We ran transition-state theory on rev-vdW-DF2//r2SCAN+rVV10 on the reaction Ru(EtCp)2 → C14H17Ru* + H* (by C-H scission; Ru(EtCp)2 = bis(ethylcyclopentadienyl)ruthenium) at a full inhibitor layer of CF3COOH (bound by CF3COOH → C2O2F3* + ½ H2; 6.3 per nm²), less one molecule per cell, on bare (0001) face of ruthenium (in-plane cell area 1.57 nm², pressure of the gas 10 Pa) (remark: not checked against measurements; the inhibitors move aside, over an unknown barrier; with estimated vibrations) and found that its Arrhenius parameter Ea for the rate constant from the adsorbed state at 250 °C is 1.94 eV, its log10[k(250 °C)/s⁻¹] for the adsorbed precursor state reacting is -5.9, its common logarithm of the rate coefficient for the reverse process (per second) at 250 °C is 7.1 and its log10 γ (γ = reaction probability per collision) at 250 °C is -17.1.